Compound; Symmetry; Method; Theoretical density [g cm⁻³]; Mean nearest-neighbor separation [Å]; Cell parameter a [Å]; Lattice constant b [Å]; Cell length c [Å]; Conventional-cell β [deg]
BaHfLi2SSe3; Cm; DFT-PBEsol; 4.898; 2.562; 8.341; 9.948; 6.418; 130.3